Simulation summary

The (001) surface of tetragonal WSi2 (I4/mmm) (3.9 Å film) was studied in DFT (PBEsol), where its density of states within about 0.2 eV of the Fermi energy equals 1.149 states/eV per atom. The (100) face of monoclinic WMoSi4 (C2/m) (3.9 Å thick film) was studied in DFT (PBE), where its density of states within about 0.2 eV of the Fermi energy equals 1.159 states/eV per atom. Within RPBE, a (100) thin film of Pt2GeSi (t_film ≈ 8 Å, surface ∥ parent {110}_tet, Ta replacing the outermost Ge) is found to have a density of states within about 0.2 eV of the Fermi energy of 0.425 states/eV per atom. Within r2SCAN+rVV10, the (010) face of monoclinic Nb2Cr2CN (P21/m) (4.6 Å thick film) (remark: doubtful) is found to have a density of states within about 0.2 eV of the Fermi energy of 0.498 states/eV per atom, a spin polarisation near the Fermi level of 40.50 % and a largest on-site spin moment of 2.449 μ_B. Within DFT (PBE), the (110) surface of TiNbRu2 (P4/mmm) (6.5 Å film) (remark: doubtful) is found to have a density of states within about 0.2 eV of the Fermi energy of 0.806 states/eV per atom. The (100) face of orthorhombic SiC (Pmma) (7.5 Å thick film) was studied in r2SCAN meta-GGA, where its density of states within about 0.2 eV of the Fermi energy equals 0.250 states/eV per atom. The (110) face of C1b NiMnSb (8.4 Å thick film) was studied in DFT (PBE), where its density of states within about 0.2 eV of the Fermi energy equals 0.335 states/eV per atom, its spin polarisation near the Fermi level equals 62.72 % and its largest on-site spin moment equals 3.843 μ_B. Within DFT (PBEsol), tetragonal SrGa4 (I4/mmm) is found to have a density of states within about 0.2 eV of the Fermi energy of 0.212 states/eV per atom. The (100) face of rammelsbergite (NiAs2) (7.1 Å thick film) was studied in DFT (PBEsol), where its density of states within about 0.2 eV of the Fermi energy equals 0.496 states/eV per atom. AuBe (P213) was studied in RPBE, where its density of states within about 0.2 eV of the Fermi energy equals 0.223 states/eV per atom. Within DFT (PBEsol), the (100) surface of SmOCl (P4/nmm) (3.9 Å film) is found to have a density of states within about 0.2 eV of the Fermi energy of 2.035 states/eV per atom and a spin polarisation near the Fermi level of 100 %. Within DFT (PBE), the (110) face of tetragonal YNbPd (I4mm) (11.4 Å thick film) is found to have a density of states within about 0.2 eV of the Fermi energy of 1.039 states/eV per atom. Within vdW-DF2, the (11-20) face of rhombohedral VTiCN (R3m) (7.3 Å thick film) is found to have a density of states within about 0.2 eV of the Fermi energy of 0.565 states/eV per atom. Within DFT-LDA, the (010) surface of TaNbAsP (Imm2) (10.2 Å film) is found to have a density of states within about 0.2 eV of the Fermi energy of 0.568 states/eV per atom. Within DFT-LDA, 3R-NbS2 is found to have a density of states within about 0.2 eV of the Fermi energy of 0.856 states/eV per atom and an average electron speed at the Fermi level of 2.554 10⁵ m/s. Within DFT (PBEsol), tetragonal Ni3Cu2 (I4/mmm) is found to have a density of states within about 0.2 eV of the Fermi energy of 1.261 states/eV per atom, a spin polarisation near the Fermi level of -54.72 % and a largest on-site spin moment of 0.534 μ_B. The (0001) face of C40 TaGe2 (11.2 Å thick film) was studied in DFT (PBE), where its density of states within about 0.2 eV of the Fermi energy equals 0.711 states/eV per atom. The (100) surface of WCoSi (Pnma) (12.0 Å film) was studied in DFT (PBE), where its density of states within about 0.2 eV of the Fermi energy equals 0.846 states/eV per atom. The (110) face of orthorhombic TiGeSi (F222) (6.3 Å thick film) was studied in DFT-LDA, where its density of states within about 0.2 eV of the Fermi energy equals 0.472 states/eV per atom. Within PW91, tetragonal PtPd2 (I4/mmm) is found to have a density of states within about 0.2 eV of the Fermi energy of 2.083 states/eV per atom and an average electron speed at the Fermi level of 2.872 10⁵ m/s. orthorhombic CoNiCuAl3 (Amm2) was studied in r2SCAN meta-GGA, where its density of states within about 0.2 eV of the Fermi energy equals 0.404 states/eV per atom. Within DFT (PBE), the (100) face of orthorhombic NbPSe (Immm) (6.9 Å thick film) is found to have a density of states within about 0.2 eV of the Fermi energy of 0.606 states/eV per atom. Within DFT (PBE), the (010) face of monoclinic CaLaCu4Ge4 (C2/m) (4.2 Å thick film) is found to have a density of states within about 0.2 eV of the Fermi energy of 0.585 states/eV per atom. cubic YHg (Pm-3m) was studied in r2SCAN meta-GGA, where its density of states within about 0.2 eV of the Fermi energy equals 0.762 states/eV per atom and its average electron speed at the Fermi level equals 4.828 10⁵ m/s. Within DFT (PBEsol), tetragonal SrAg2As2 (P4/nmm) is found to have a density of states within about 0.2 eV of the Fermi energy of 0.304 states/eV per atom. Within DFT (PBE), the (0001) face of rhombohedral Zr3N2 (R-3c) (5.2 Å thick film) is found to have a density of states within about 0.2 eV of the Fermi energy of 1.073 states/eV per atom. tetragonal RuPb2 (P42/mnm) was studied in r2SCAN+SOC (remark: doubtful), where its density of states within about 0.2 eV of the Fermi energy equals 0.219 states/eV per atom. Within PBE+D3(BJ), a nanosheet of 2H-TaS2 (number of layers: 3) is found to have a density of states within about 0.2 eV of the Fermi energy of 0.745 states/eV per atom. Within DFT (PBEsol), hexagonal Li2Pt (P6/mmm) is found to have a density of states within about 0.2 eV of the Fermi energy of 0.234 states/eV per atom and an average electron speed at the Fermi level of 8.033 10⁵ m/s. Within DFT (PBEsol), a (0001) thin film of NbSi2 (≈9 Å thick, Nb → Ta substitution at the outermost Nb sites) is found to have a density of states within about 0.2 eV of the Fermi energy of 0.769 states/eV per atom. The (010) face of monoclinic C2GeSi5 (Cm) (10.6 Å thick film) was studied in DFT (PBE), where its density of states within about 0.2 eV of the Fermi energy equals 0.206 states/eV per atom. The (001) face of tetragonal Zr2TaC2N (I4/mmm) (6.8 Å thick film) was studied in DFT-LDA, where its density of states within about 0.2 eV of the Fermi energy equals 0.286 states/eV per atom.